{"formula": "film of a-Al₀.₈Ho₀.₂O₁.₅ on gallium nitride", "xc": "dielectric-dependent PBE0", "remark": "a learned potential made the glass; 4f levels left out", "calculated insulator gap [eV]": 6.77}
{"formula": "film of a-HfTiO₄ on gallium nitride", "xc": "dielectric-dependent PBE0", "remark": "a learned potential made the glass", "calculated insulator gap [eV]": 5.13}
{"formula": "film of a-Si₀.₈La₀.₂O₁.₉ on 4H-SiC", "xc": "dielectric-dependent PBE0", "remark": "a learned potential made the glass", "calculated insulator gap [eV]": 8.17}
{"formula": "amorphous Sr0.7Si0.3O1.3 on 4H-SiC", "xc": "dielectric-dependent PBE0", "remark": "a learned potential made the glass", "calculated insulator gap [eV]": 5.76}